Formula; Space group; Case; Method; Remark; Result
monolayer of MoS₂ with S replaced by O at 2.9 per nm²; -; recoil ejection of MoO2 from the surface, MoO₂ (bridging ligands included) given a 19.18 eV kick normal to and out of the surface, 4 Mo-S and 4 O-Mo bonds to the surface, Mo lying 1.66 Å below the top atom, 1.40 nm² lateral cell, 0 K, one MD run; r²SCAN molecular dynamics; -; "atomic-sphere magnetic moment of the MoO₂ group at t = 122.3 fs 0.65 μ_B; atomic-sphere magnetic moment of the MoO₂ group at t = 154.09 fs 0.83 μ_B; atomic-sphere magnetic moment of the MoO₂ group at t = 190.76 fs 0.94 μ_B; atomic-sphere magnetic moment of the MoO₂ group at t = 241.93 fs 1.28 μ_B; atomic-sphere magnetic moment of the MoO₂ group at t = 298.08 fs 1.69 μ_B; atomic-sphere magnetic moment of the MoO₂ group at t = 354.88 fs 1.25 μ_B"
β-ZrF4(-111); -; reaction Zr(HCOO)4* → Zr vacancy + Zr(HCOO)4(g) at a top Zr atom (originally bonded to 6 F), 1.80 nm² cell; rev-vdW-DF2//r²SCAN+rVV10; "not checked against measurements; a state may be metastable"; desorption energy (E_des) of the etch product 2.59 eV
Zn₂SnO₄ (P₄₁₂₂) with 3.12% of the Zn atoms replaced by Ce (7.7×10²⁰ cm⁻³); -; dopants: neutral and periodic, site neighbors: 4 O, lattice: undoped r2SCAN, SOC: off; r2SCAN meta-GGA; "not checked against measurements; the relaxation didn't fully converge"; "mean energy of the second-lowest majority-spin Ce f level in the conduction band (above the valence band edge) 3.88 eV; bottom of the second-lowest majority-spin Ce f level in the conduction band (above the valence band edge) 3.64 eV; top of the second-lowest majority-spin Ce f level in the conduction band (above the valence band edge) 3.98 eV; filling of the second-lowest majority-spin Ce f level in the conduction band 0.0 %; share on Ce of the second-lowest majority-spin Ce f level in the conduction band 91 %"
cubic molybdenum; Im-3m, #229; [1-11]-oriented step edge on the (110) face, single-layer height, without reconstruction; r²SCAN+rVV10 on rescaled PBEsol geometries; "not checked against measurements; not resolved from the numerical error"; step-step interaction coefficient A (energy per unit length A/w², terrace width w) -165 meV Å
GaAs(110) with adsorbed OH (one per top Ga) and H (one per top As); -; reaction O-H* + ZnEt2 → O-ZnEt* + C2H6 (first ligand exchange), surface cell area 1.35 nm²; r²SCAN+rVV10; -; length of the newly formed Zn-O bond in the product 1.81 angstrom
hydroxylated (101) face of α-cristobalite SiO₂ with 4.9 OH nm⁻² present as single silanols; -; "band of the bend of OH bonded to Si (mixed with the Si-O stretch of OH bonded to Si; motion of the slab's own bonds; the higher in wavenumber of 2 such; 2 modes per cell) at the reacting site after the step Y-O-H* + HfCl4 → Y-O-HfCl3* + HCl (earlier: YCp3 binds at O-H and loses Cp as CpH, then H2O replaces the grafted group's Cp with OH, releasing CpH (twice)), 1.6 nm² supercell"; rev-vdW-DF2; "not checked against measurements; one OH had gained or lost an atom beforehand, which the equation doesn't show; the product may have lower forms"; infrared band strength per cell for out-of-plane polarisation 23 km/mol
the aqueous cleavage of the Si-O bond of Si(NH2)(OH)2-OSiH3 (a cluster model of silicon oxynitride) by H3PO4 with H3O⁺; -; 3 further explicit waters, etchant at 1 mol/L, its parts already together, associative path; ωB97M-V/SMD//B3LYP-D4; "this method missed its lab check; B3LYP-D4 and ωB97M-V disagree, so the saddle may be misplaced"; "ΔG‡ component at 25 °C from the electronic energy in vacuum 32.8 kJ/mol; implicit solvation contribution to the free energy barrier at 25 °C 16.7 kJ/mol; zero-point energy contribution to the Gibbs free energy of activation at 25 °C -4.9 kJ/mol; thermal enthalpy part of the Gibbs energy barrier at 25 °C 1.3 kJ/mol; −TΔS contribution to ΔG‡ at 25 °C -2.3 kJ/mol"
charge-compensated Sr-doped tetragonal Hf₀.₅Zr₀.₅O₂ (P42/nmc) with Sr on 6.25% of cation sites and vacancies on 3.12% of O sites; -; epitaxially strained to the (001) plane of the polar phase at +2% biaxial strain, in its own lowest-energy orientation, single Hf₁₅Zr₁₅Sr₂O₆₂ SQS; DFT (PBEsol); "the same calculation in r2SCAN+rVV10 missed its lab check; the tetragonal cell is distorted, and is tetragonal only on average"; energy referenced to the polar Pca21 film -7.8 meV per formula unit
HfO2; Pca21; Sr on Hf's site next to interstitial H, in its lowest form at each charge; HSE06 hybrid DFT; not checked against measurements; "(-1/-3) CTL above the VBM 4.14 eV; pressure coefficient of ε(-1/-3) − EV 7 meV/GPa; shift per unit pressure of the (-1/-3) trap depth measured from the conduction band edge, EC − ET 2 meV/GPa"
amorphous ZrO₂ on an amorphous Al₂O₃ substrate; -; "Al atom (bonded to 1 H at 1.64 Å and 4 O at 1.82 to 1.92 Å; bonded to the added H; 2.5 Å into the amorphous Al2O3 from the interface) at interstitial H (charge -1; 3.1 Å into the amorphous Al2O3 from the interface) in a stack"; HSE06 ΔSCF; "atoms' shifts narrowly missed their lab check; one small model of the interface; includes a wider rearrangement of the stack; the frozen core made Al's shifts 12% off in test molecules"; Al 2p binding energy shift with respect to the same atom without the defect -0.98 eV
In vacancy near the interface of HfO₂ on In-terminated InAs(001); -; 6.7 Å into the InAs from interface 2, the lower cation-terminated (001) face of InAs against HfO2, at a site bonded to 4 As; TASK; "one site in one model; a metastable level in HSE06; the defect moves or rebonds away from this site; the same calculation in HSE06 missed its lab check"; ε(+3/+2) − E_VBM, InAs 0.28 eV
initially bare rutile-phase GeO₂(110) with O replaced by F (2 F per O) at an areal density of 2.8 O nm⁻²; -; surface unit cell of 1.07 nm²; r²SCAN+rVV10; sensitive to the slab's thickness; number of broken back bonds per cell 0
oxygen vacancy in amorphous In–Sn–Zn–O (In:Sn:Zn = 1:1:1); -; averaged over sites; HISS; "a learned potential made the glass; not checked against measurements; leaves out sites that trap nothing, so probably too deep for the whole film; some of its traps are shallow in r2SCAN, and may ionise in a larger cell"; "(+2/0) CTL below the CBM -0.10 eV; (+2/0) charge transition level below the conduction band minimum, after any downhill hop in each charge state -0.21 eV; +2/0 transition level below the conduction band, with both charges kept at one site 0.21 eV"
HZO; Pc, #7; defect pair of hafnium-site scandium and a hydrogen interstitial defect, polar orthorhombic phase, Hf and Zr in alternate (001) planes, charge -1, spin 1/2, about C1 symmetry, nucleus: Zr with 7 O at 2.06 to 2.30 Å, with the most spin; HSE06 hybrid DFT; "hardly checked against measurements for such a metal; this charge is never the stable one; much of the isotropic part may be the PAW potential's error; the isotropic part is numerically unsure by about 3 MHz; the orbital term is left out, and may be large; the isotropic part lacks core polarization"; "A(⁹¹Zr) principal value (smallest in magnitude) 11.0 MHz; intermediate-magnitude principal value of the ⁹¹Zr hyperfine tensor 58.5 MHz; largest-magnitude principal value of the ⁹¹Zr hyperfine tensor 64.6 MHz"
cubic Ga₃AlP₄; P-43m, #215; aluminum-site rhenium, alloy with ordered site occupancies; DD-RSH-CAM; "spin-orbit coupling matters here, and is left out; less sure for a partly filled d or f shell"; "(+1/0) CTL above the VBM 0.61 eV; (+1/0) CTL below the CBM 1.77 eV; (0/-1) CTL above the VBM 1.98 eV; (0/-1) CTL below the CBM 0.40 eV"
amorphous gallium-zinc oxide (1:1 Ga:Zn); -; "Zn atom (with a share of the trapped electrons; neighbours O at 1.89 and 2.01 Å; nearest metal Ga at 2.32 Å; 2.31 Å from the defect) at interstitial H (charge -1; as a hydroxyl; nearest metals Zn at 2.3 Å, Zn at 2.4 Å, Ga at 2.6 Å, Zn at 2.9 Å and Ga at 2.9 Å)"; r²SCAN ΔSCF; "not checked against measurements; a learned potential made the glass; metals trap two of the electrons; includes a lasting rearrangement of the glass; without the cell's charged background, about 0.2 eV higher per unit of positive charge"; zinc 2p core-level binding energy minus its mean value in the film without defects 0.60 eV